HSEsol predicts that Ir1 K1 S2 (R3̄m) has a theoretical minimum direct band gap of 2.420 eV.

Stillinger-Weber (force field) predicts that ordered CdS₀.₄Se₀.₆ (Cm) has a mean atomic volume of 26.5 Å3/atom.

DFT (PBEsol) predicts that the (100) surface of Al3 Mo1 Ti2 (Cmmm) (8.1 Å slab) has an electron work function of 4.22 eV.

HSEsol predicts that AgAlClBr3 (P1) has a theoretical band gap of 4.57 eV.

HISS predicts that the (110) surface of half-Heusler LuPtSb (F4̄3m) (11.4 Å slab) has an IP of 3.84 eV.

DFT (PBEsol) predicts that the (112̄0) surface of ordered Cd₀.₆Hg₀.₄Se (R3m) (8.6 Å slab) has an IP of 5.52 eV.

hybrid DFT (HSE06) predicts that Al substituting for Co in Co2FeSi (Fm-3m) (1 in 16) has a mean density of states in a window of roughly ±0.4 eV centred on EF of 0.111 states/eV per atom, a spin polarization near the Fermi level of 88.89 %, a cell spin magnetic moment of 48 μB and a largest single-site spin moment (m_max) of 3.348 μB.

DFT (PBEsol) gives the neutral Hᵢ defect in Co1 Ru1 Si3 V1 (R3m) (supercell size: 24 atoms, reference: pure elements) a defect formation enthalpy ΔHf of 0.10 eV.

hybrid DFT (HSE06) gives As8 Ba7 Ge4 Sr1 (P1) an onset energy of strong light absorption (abs. coeff. 10/μm) of 1.685 eV, a reflectance R at λ = 589 nm of 35.14 %, an index of refraction at 589 nm of 3.661, an optical extinction coefficient at a wavelength of 589 nm of 0.924, an index of refraction at 193 nm of 1.522 and an optical extinction coefficient at a wavelength of 193 nm of 1.992.

r²SCAN+rVV10 predicts that a sheet of Bi2O2ClBr (P4mm) (2 layers) (remark: doubtful) has a hole effective mass (harmonic mean over directions) of 1.073 m0.

DFT (PBEsol) gives the neutral V_{In} defect (site 4 of 6) in Al1 Ga1 In6 N8 (Pm) (supercell size: 32 atoms, reference: pure elements) a defect formation enthalpy ΔHf of 6.41 eV.

hybrid DFT (HSE06) gives the (101̄0) surface of Ga2 In1 Rh1 Sc4 (R3̄m) (4.1 Å slab) a theoretical band gap of 0.00 eV.

rSCAN predicts that Be2 Ge1 Li4 Sn1 (P4̄m2) (remark: doubtful: it includes the strain energy of another functional's geometry) has an enthalpy of mixing ΔH_mix from the F4̄3m end members Li₂BeSn and Li₂BeGe of 12.54 meV per atom.

r²SCAN+D3(BJ) predicts that Mo1 S3 Se1 W1 (P6̄m2) has a cell parameter a of 3.199 angstrom and a unit-cell edge length c of 25.10 angstrom.

WC gives Cu2 Pd1 Y3 (P4/mmm) a theoretical band gap of 0.00 eV.

HISS gives the Sb_{Se} defect (site 2 of 4) in Se2 Si1 (P2₁/c) (on 1 of 16 sublattice sites) a theoretical HOMO-LUMO energy gap ΔEHL of 1.540 eV, a cell spin magnetic moment of 1 μB and a largest single-site spin moment (m_max) of 0.349 μB.

HSE06+D3(BJ) predicts that S1 Se7 Sn2 Zr2 (P3m1) has a theoretical largest gap near EF of 1.063 eV and a theoretical HOMO-LUMO energy gap ΔEHL of 1.063 eV.

optB86b-vdW predicts that Hg3InGa2Te3I3 (P31m) has a mean atomic volume of 34.6 Å3/atom.

BLYP predicts that the (0001) surface of Ir3 Rh1 (P6₃/mmc) (11.0 Å slab) has a mean density of states in a window of roughly ±0.2 eV centred on EF of 1.394 states/eV per atom.

DFT (r2SCAN) predicts that the (010) surface of Ru2 Si1 (Pnma) (8.0 Å slab) has a surface energy γ of 2.37 J m⁻².

hybrid DFT (HSE06) gives the N_{O} defect in Ba3 Mg1 O1 (Pm3̄m) (on 1 of 8 sublattice sites) a mean density of states in a window of roughly ±0.4 eV centred on EF of 0.754 states/eV per atom.

DFT (PBEsol) predicts that the (110) surface of ordered Cd₀.₅Hg₀.₅Te (I4̄2d) (6.9 Å slab) has an IP of 5.06 eV.

PBEsol0 gives the neutral V_{Cs} defect in Au1 Bi1 Cs2 (Cmcm) (supercell size: 32 atoms) a theoretical largest gap near EF of 1.188 eV, a cell spin magnetic moment of 1 μB and a largest single-site spin moment (m_max) of 0.129 μB.

hybrid DFT (HSE06) gives Fr1 H1 O1 (Cmc2₁) a VRH shear modulus G of 5.44 GPa, an aggregate Young's modulus Y (VRH) of 13.39 GPa, a polycrystalline Poisson's ratio ν (Hill average) of 0.231, a polycrystalline longitudinal sound velocity of 1.566 km/s, a polycrystalline shear wave velocity of 0.926 km/s and a Debye temperature (elastic) of 110.8 K.

PBEsol+DMFT gives C4 La3 Rh1 (P1̄) a theoretical band gap of 0.00 eV.

hybrid DFT (HSE06) predicts that Al4 Cd1 Mn1 O8 (F4̄3m) has a polycrystalline shear wave velocity of 4.111 km/s and a Debye temperature (elastic) of 632.5 K.

EAM (force field) predicts that Fe2 Ni1 Pt1 (R3̄m) has a mean atomic volume of 12.0 Å3/atom.

DFT (LDA) predicts that a sheet of HfTaSe (P4/nmm) (3 layers) has a theoretical band gap of 0.00 eV.

r²SCAN+SOC predicts that the neutral Nᵢ defect in Al1 N2 W1 (P3m1) (supercell size: 32 atoms, reference: pure elements) (remark: doubtful: it includes the strain energy of another functional's geometry) has a defect formation enthalpy ΔHf of 1.25 eV.

DFT (r2SCAN) predicts that As substituting for N in Mn3AuN (Pm-3m) (1 in 8) (remark: not the ground state) has a cell parameter a of 4.087 angstrom, a doped-site bond distance d_avg, averaged over the 6 nearest neighbours of 2.226 angstrom and a volume change per atom of 5.166 %.

vdW-DF3-opt2 predicts that BaPdSn (P213) has a mean density of states in a window of roughly ±0.4 eV centred on EF of 0.396 states/eV per atom.

SG4 gives the Nb_{Ti} defect in B19 TiPd (Pmma) (on 1 of 16 sublattice sites) a mean density of states in a window of roughly ±0.4 eV centred on EF of 1.164 states/eV per atom.